{"formula": "monoclinic Co12HgSi16O41Cl8", "sg": "Cm", "xc": "r2SCAN+U+rVV10", "exfoliation energy [meV/Å²]": 8.1}
{"formula": "orthorhombic BiCu", "sg": "Pmma", "xc": "optB86b-vdW", "exfoliation energy [meV/Å²]": 30.8}
{"formula": "tetragonal Cu2Bi2Pb2O4TeSe", "sg": "P4mm", "xc": "r2SCAN+rVV10", "exfoliation energy [meV/Å²]": 26.1, "depth of a free layer's highest filled level below the vacuum's [eV]": 2.44, "net moment of a free layer [μB per nm²]": 0, "calculated excess of a free layer's least direct gap over its band gap [eV]": 0.38, "calculated excess of a free layer's band gap over the crystal's [eV]": 0.17}
{"formula": "Pr7O8Te2", "sg": "P-4m2", "xc": "r2SCAN+D4", "exfoliation energy [meV/Å²]": 86.5, "exfoliation energy without the dispersion term [meV/Å²]": 79.3}
{"formula": "rhombohedral Sr2Pb4O2H2S5", "sg": "R-3m", "xc": "r2SCAN+rVV10", "exfoliation energy [meV/Å²]": 22.6}
{"formula": "hexagonal Bi2S3", "sg": "P63mc", "xc": "r2SCAN+rVV10", "exfoliation energy [meV/Å²]": 17.0}
{"formula": "tetragonal ordered Ge0.5Si0.5Se2", "sg": "P-42m", "case": "orbitals: Ge Se Si", "xc": "r2SCAN+rVV10", "exfoliation energy [meV/Å²]": 16.6, "share of Ge s at the top of a free layer's filled states [%]": 0.00, "share of Ge p at the top of a free layer's filled states [%]": 0.00, "share of Se s at the top of a free layer's filled states [%]": 0.00, "share of Se p at the top of a free layer's filled states [%]": 99, "share of Si s at the top of a free layer's filled states [%]": 0.00}
{"formula": "trigonal MnBr2", "sg": "P-3m1", "xc": "r2SCAN+rVV10", "exfoliation energy [meV/Å²]": 12.7}
{"formula": "trigonal V2S5", "sg": "P-3m1", "xc": "r2SCAN+rVV10", "exfoliation energy [meV/Å²]": 17.2}
{"formula": "Hf2Te3", "sg": "P3m1", "xc": "r2SCAN+D4", "exfoliation energy [meV/Å²]": 20.9, "exfoliation energy without the dispersion term [meV/Å²]": 8.8}
{"formula": "trigonal Ta3S4", "sg": "P3m1", "xc": "r2SCAN+rVV10", "exfoliation energy [meV/Å²]": 25.5, "exfoliation energy without the dispersion term [meV/Å²]": 3.6}
{"formula": "2H-VSe2", "xc": "r2SCAN+rVV10", "exfoliation energy [meV/Å²]": 21.1}
{"formula": "monoclinic Te3SO12", "sg": "P21", "xc": "r2SCAN+D4", "exfoliation energy [meV/Å²]": 16.8}
{"formula": "rhombohedral Ge7SbTe6", "sg": "R-3", "xc": "r2SCAN+rVV10", "exfoliation energy [meV/Å²]": 40.1, "exfoliation energy without the dispersion term [meV/Å²]": 25.6}
{"formula": "trigonal CrGa2Te4", "sg": "P-3m1", "xc": "r2SCAN+rVV10", "exfoliation energy [meV/Å²]": 18.3, "exfoliation energy without the dispersion term [meV/Å²]": 4.8}
{"formula": "monoclinic PtNb2Te6", "sg": "C2/m", "xc": "r2SCAN+D4", "exfoliation energy [meV/Å²]": 18.9}
{"formula": "monoclinic CrNi2Cl6", "sg": "C2/m", "xc": "r2SCAN+U+rVV10", "exfoliation energy [meV/Å²]": 13.7}
{"formula": "trigonal Cr8GaTe16", "sg": "P3m1", "xc": "r2SCAN+rVV10", "exfoliation energy [meV/Å²]": 27.9, "exfoliation energy without the dispersion term [meV/Å²]": 10.9}
{"formula": "rhombohedral Bi2Se3", "sg": "R-3m", "xc": "r2SCAN+rVV10", "exfoliation energy [meV/Å²]": 18.5, "exfoliation energy without the dispersion term [meV/Å²]": 4.2}
{"formula": "rhombohedral ordered Rb0.5Na1.5O", "sg": "R-3m", "xc": "r2SCAN+rVV10", "exfoliation energy [meV/Å²]": 10.4}
{"formula": "monoclinic Mn3O8Te2", "sg": "C2/m", "xc": "r2SCAN+U+rVV10", "exfoliation energy [meV/Å²]": 25.1, "exfoliation energy without the dispersion term [meV/Å²]": 10.2}
{"formula": "trigonal Cr3Te4", "sg": "P-3m1", "xc": "r2SCAN+rVV10", "exfoliation energy [meV/Å²]": 24.2, "exfoliation energy without the dispersion term [meV/Å²]": 6.7}
{"formula": "CoSeO3·H2O", "sg": "P21/c", "xc": "r2SCAN+U+rVV10", "exfoliation energy [meV/Å²]": 16.1}
{"formula": "2H-MoTe2", "xc": "r2SCAN+rVV10", "exfoliation energy [meV/Å²]": 23.2, "depth of a free layer's highest filled level below the vacuum's [eV]": 5.08, "net moment of a free layer [μB per nm²]": 0, "calculated excess of a free layer's least direct gap over its band gap [eV]": 0.00, "calculated excess of a free layer's band gap over the crystal's [eV]": 0.30}